{"compound": "monoclinic In2HgCu2Se5", "space_group": "Cm, monoclinic", "method": "MACE-MPA-0+D3(BJ) (machine-learned potential)", "isotropic shear modulus μ (Hill approximation) [GPa]": 15.66, "polycrystalline Young's modulus (Hill) [GPa]": 42.99, "polycrystalline Poisson's ratio ν (Hill average)": 0.373, "polycrystalline longitudinal sound velocity [km/s]": 3.522, "transverse wave speed cT in a polycrystalline solid [km/s]": 1.585, "θD^el [K]": 181.1}
{"compound": "cubic Rh7Ir", "space_group": "Fm-3m, cubic", "method": "GFN1-xTB (tight binding)", "isotropic shear modulus μ (Hill approximation) [GPa]": 90.24, "polycrystalline Young's modulus (Hill) [GPa]": 234.7, "stiffness matrix element C11 [GPa]": 305.3, "stiffness matrix element C12 [GPa]": 141.0, "stiffness matrix element C44 [GPa]": 96.06, "polycrystalline Poisson's ratio ν (Hill average)": 0.300}
{"compound": "SiPd2", "space_group": "I4/mmm", "method": "SevenNet-0 (machine-learned potential)", "remark": "doubtful: it relaxed to a cell whose proportions differ from the given one's by over 8%", "isotropic shear modulus μ (Hill approximation) [GPa]": 19.56, "polycrystalline Young's modulus (Hill) [GPa]": 56.37, "stiffness matrix element C11 [GPa]": 181.5, "stiffness matrix element C12 [GPa]": 158.1, "stiffness matrix element C13 [GPa]": 144.5, "stiffness matrix element C33 [GPa]": 182.7}
{"compound": "CdLa2MnO6", "space_group": "R-3", "method": "PBEsol", "isotropic shear modulus μ (Hill approximation) [GPa]": 35.12, "polycrystalline Young's modulus (Hill) [GPa]": 97.51, "stiffness matrix element C11 [GPa]": 236.3, "stiffness matrix element C12 [GPa]": 126.7, "stiffness matrix element C13 [GPa]": 91.45, "stiffness matrix element C33 [GPa]": 224.6}
{"compound": "Ru3CuAl4", "space_group": "Cmmm", "method": "PET-OMat-S (machine-learned potential)", "isotropic shear modulus μ (Hill approximation) [GPa]": 102.7, "polycrystalline Young's modulus (Hill) [GPa]": 256.4, "polycrystalline Poisson's ratio ν (Hill average)": 0.249, "polycrystalline longitudinal sound velocity [km/s]": 6.499, "transverse wave speed cT in a polycrystalline solid [km/s]": 3.759, "θD^el [K]": 521.0}
{"compound": "monoclinic ZnPd5", "space_group": "C2/m, monoclinic", "method": "PET-OMat-S (machine-learned potential)", "isotropic shear modulus μ (Hill approximation) [GPa]": 41.49, "polycrystalline Young's modulus (Hill) [GPa]": 114.3, "polycrystalline Poisson's ratio ν (Hill average)": 0.378, "polycrystalline longitudinal sound velocity [km/s]": 4.391, "transverse wave speed cT in a polycrystalline solid [km/s]": 1.946, "θD^el [K]": 264.6}
{"compound": "HfIr5Cd4", "space_group": "P4/mmm", "method": "PET-OMat-S (machine-learned potential)", "isotropic shear modulus μ (Hill approximation) [GPa]": 44.94, "polycrystalline Young's modulus (Hill) [GPa]": 123.7, "stiffness matrix element C11 [GPa]": 190.8, "stiffness matrix element C12 [GPa]": 175.3, "stiffness matrix element C13 [GPa]": 145.7, "stiffness matrix element C33 [GPa]": 188.1}
{"compound": "orthorhombic PdSiSe", "space_group": "Pca21, orthorhombic", "system": "with the lattice vectors of PdSiS", "method": "r²SCAN", "isotropic shear modulus μ (Hill approximation) [GPa]": 73.39, "polycrystalline Young's modulus (Hill) [GPa]": 193.2, "polycrystalline Poisson's ratio ν (Hill average)": 0.316, "polycrystalline longitudinal sound velocity [km/s]": 6.166, "transverse wave speed cT in a polycrystalline solid [km/s]": 3.196}
{"compound": "rhombohedral B2AsSb", "space_group": "R3m, rhombohedral", "method": "r²SCAN", "isotropic shear modulus μ (Hill approximation) [GPa]": 107.0, "polycrystalline Young's modulus (Hill) [GPa]": 246.6, "stiffness matrix element C11 [GPa]": 267.7, "stiffness matrix element C12 [GPa]": 46.81, "stiffness matrix element C13 [GPa]": 35.29}
{"compound": "monoclinic In2ZnCa2", "space_group": "C2/m, monoclinic", "method": "SevenNet-l3i5 (machine-learned potential)", "isotropic shear modulus μ (Hill approximation) [GPa]": 12.50, "polycrystalline Young's modulus (Hill) [GPa]": 33.93, "polycrystalline Poisson's ratio ν (Hill average)": 0.358, "polycrystalline longitudinal sound velocity [km/s]": 3.512, "transverse wave speed cT in a polycrystalline solid [km/s]": 1.653, "θD^el [K]": 184.1}
{"compound": "Ti3Co4", "space_group": "I4/mmm", "method": "EAM (force field)", "isotropic shear modulus μ (Hill approximation) [GPa]": 42.61, "polycrystalline Young's modulus (Hill) [GPa]": 116.0, "stiffness matrix element C11 [GPa]": 154.5, "stiffness matrix element C12 [GPa]": 129.4, "stiffness matrix element C13 [GPa]": 131.4, "stiffness matrix element C33 [GPa]": 158.8}
{"compound": "monoclinic GaIn2KI4", "space_group": "P2/m, monoclinic", "method": "PET-OMat-S (machine-learned potential)", "isotropic shear modulus μ (Hill approximation) [GPa]": 5.92, "polycrystalline Young's modulus (Hill) [GPa]": 15.50, "polycrystalline Poisson's ratio ν (Hill average)": 0.309, "polycrystalline longitudinal sound velocity [km/s]": 2.284, "transverse wave speed cT in a polycrystalline solid [km/s]": 1.201, "θD^el [K]": 114.3}